First-principles data

rev-vdW-DF2 gives the surface reaction Ti(NH)F4_ads → Ti(NH)F3_ads + F_ads on TiN(100), N/Ti termination a d(Ti–F) at the transition state for the bond being cleaved of 3.63 Å, a magnitude of the imaginary vibrational wavenumber at the saddle point, slab kept rigid of 119 cm⁻¹, a Bader charge on the adsorbate in the transition state (net) of -1.59 e and an E_ZPE(TS) − E_ZPE(IS) of -0.01 eV.

rev-vdW-DF2 gives TiF4* dissociation to TiF3* + F* on the (110) face of the γ phase of TiAl, Al-terminated a d(Ti–F) at the transition state for the bond being cleaved of 3.14 Å, a magnitude of the imaginary vibrational wavenumber at the saddle point, slab kept rigid of 162 cm⁻¹, a Bader charge on the adsorbate in the transition state (net) of -2.36 e and an E_ZPE(TS) − E_ZPE(IS) of -0.04 eV.